First-principles data

Calculations on substitutional As on the O site (site 2 of 3) in BaSn₂O₃ [Pca2₁] (substituted fraction x = 1/12) with r2SCAN yield a ΔE_sub of 4.27 eV.
Calculations on substitutional Sb on the Mg site in Mg₆TiO₈ [Fm3̄m] (substituted fraction x = 1/24) with MS-B86bl (remark: doubtful: it includes the strain energy of another functional's geometry) yield a ΔE_sub of 7.22 eV.
With LDA, we obtain for substitutional P on the Ge site in Ca₂GaGeAs [P2₁/m] (substituted fraction x = 1/6) (remark: doubtful: it includes the strain energy of another functional's geometry) a ΔE_sub of -0.46 eV.
With PBEsol, we obtain for substitutional Ir on the Rh site in TiRhCo₂ [P4/mmm] (substituted fraction x = 1/8) a ΔE_sub of -0.27 eV.